Simulation summary

- amorphous InGaZnO4 (cooled at 270 K/ps), O atom (bonded to 1 In and 2 Ga; 3.89 Å from the defect) at interstitial H (charge +1; as a hydroxyl; nearest metals Ga at 2.4 Å, Zn at 2.6 Å, Ga at 2.6 Å, In at 2.7 Å and In at 2.7 Å): HSE06 on r²SCAN geometries (remark: such values missed their lab check; a learned potential made the glass) nuclear quadrupole coupling constant C_Q of ¹⁷O 5.50 MHz
- amorphous Ga2O3, O atom (bonded to 3 Ga; 3.03 Å from the defect) at an O vacancy holding one H (charge +1; as H on metal; the missing O was bonded to 3 Ga; nearest metals Ga at 1.7 Å, Ga at 2.5 Å, Ga at 2.6 Å, Ga at 3.6 Å and Ga at 3.6 Å): HSE06 on r²SCAN geometries (remark: such values missed their lab check; a learned potential made the glass; includes a lasting rearrangement of the glass) nuclear quadrupole coupling constant C_Q of ¹⁷O 5.66 MHz
- amorphous In-Ga-Zn oxide (In:Ga:Zn = 2:1:1), O atom (bonded to 3 In; 3.85 Å from the defect) at an O vacancy (charge 0; the missing O was bonded to 2 In and 1 Ga; nearest metals In at 1.6 Å, In at 1.8 Å, In at 2.7 Å, Ga at 2.8 Å and Ga at 3.4 Å): HSE06 on r²SCAN geometries (remark: such values missed their lab check; a learned potential made the glass) nuclear quadrupole coupling constant C_Q of ¹⁷O 3.78 MHz
- In-Ga-Zn oxide (amorphous, 4:2:3 metal atomic ratio), O atom (bonded to 2 In and 2 Ga; 2.82 Å from the defect) at an O vacancy holding one H (charge -1; as H on metal; the missing O was bonded to 3 In and 1 Zn; nearest metals In at 2.2 Å, In at 2.2 Å, Zn at 2.3 Å, In at 2.3 Å and Ga at 3.2 Å): r2SCAN meta-GGA (remark: such values missed their lab check; a learned potential made the glass; it may ionize in a larger cell; metals trap two of the electrons, and in HSE06 such forms are almost never as stable as charge +1) nuclear quadrupole coupling constant C_Q of ¹⁷O 1.52 MHz, EFG asymmetry parameter η 0.61
- In-Ga-Zn oxide (amorphous, 3:1:1 metal atomic ratio), O atom (bonded to 1 In, 2 Ga and 1 Zn at 1.87 to 2.61 Å), pristine, quenched model 3: LAK on r²SCAN geometries (remark: such values missed their lab check; a learned potential made the glass) nuclear quadrupole coupling constant C_Q of ¹⁷O 4.17 MHz
- In-Ga-Zn oxide (amorphous, 1:2:1 metal atomic ratio), O atom (bonded to 1 In and 2 Ga at 1.80 to 2.10 Å), pristine, quenched model 1: r²SCAN with semicore states (remark: such values missed their lab check; a learned potential made the glass) nuclear quadrupole coupling constant C_Q of ¹⁷O 3.82 MHz
- In-Ga-Zn oxide (amorphous, 1:3:2 metal atomic ratio), O atom (bonded to 2 Ga and 1 Zn; to 2 Ga without the defect; 3.32 Å from the defect) at an O vacancy (charge 0; the missing O was bonded to 1 In, 1 Ga and 1 Zn; nearest metals Zn at 1.5 Å, Ga at 1.6 Å, In at 2.5 Å, Ga at 3.1 Å and Ga at 3.1 Å): HSE06 on r²SCAN geometries (remark: such values missed their lab check; a learned potential made the glass) nuclear quadrupole coupling constant C_Q of ¹⁷O 5.12 MHz
- amorphous InZnO_x (In/Zn = 1/1), O atom (bonded to 3 In and 1 Zn at 2.04 to 2.28 Å), pristine, quenched model 3: HSE06 on r²SCAN geometries (remark: such values missed their lab check; a learned potential made the glass) nuclear quadrupole coupling constant C_Q of ¹⁷O -2.00 MHz
- In-Ga-Zn oxide (amorphous, 1:3:6 metal atomic ratio), O atom (bonded to 1 Ga and 3 Zn at 1.89 to 2.16 Å), pristine, quenched model 1: HSE06 on r²SCAN geometries (remark: such values missed their lab check; a learned potential made the glass) nuclear quadrupole coupling constant C_Q of ¹⁷O -2.08 MHz
- In-Ga-Zn oxide (amorphous, 1:1:2 metal atomic ratio), O atom (bonded to 2 In and 2 Zn; 3.15 Å from the defect) at interstitial H (charge -1; as H on metal; nearest metals Zn at 1.6 Å, Zn at 1.9 Å, Zn at 2.6 Å, Ga at 2.8 Å and Zn at 3.2 Å): r2SCAN meta-GGA (remark: such values missed their lab check; a learned potential made the glass; usually not the lowest form at this charge) nuclear quadrupole coupling constant C_Q of ¹⁷O -1.75 MHz, EFG asymmetry parameter η 0.57
- amorphous InZnO_x (In/Zn = 1/3), O atom (bonded to 2 In and 2 Zn; 2.60 Å from the defect) at interstitial H (charge -1; as H on metal; nearest metals In at 2.0 Å, In at 2.1 Å, Zn at 2.4 Å, Zn at 2.6 Å and Zn at 2.7 Å): LAK on r²SCAN geometries (remark: such values missed their lab check; a learned potential made the glass; usually not the lowest form at this charge) nuclear quadrupole coupling constant C_Q of ¹⁷O 1.48 MHz
- amorphous In-Ga-Zn oxide (In:Ga:Zn = 10:1:1), O atom (bonded to 2 In and 2 Zn; 3.27 Å from the defect) at interstitial H (charge -1; as H on metal; nearest metals In at 1.7 Å, In at 2.2 Å, Zn at 2.3 Å, Zn at 3.4 Å and In at 3.5 Å): HSE06 on r²SCAN geometries (remark: such values missed their lab check; a learned potential made the glass; usually not the lowest form at this charge; includes a lasting rearrangement of the glass) nuclear quadrupole coupling constant C_Q of ¹⁷O -1.57 MHz